First-principles data

Crystal & Symmetry & System & Functional & Volume [Å³ per atom] \\
\hline
FeMn3Ti4 & No. 139 & under uniaxial strain of -1.6% in the [001] direction & r2SCAN & 12.8 \\
Ti4O5 & I4/m & -1% biaxial strain in the (100) plane & PET-OMat-S (machine-learned potential) & 10.1 \\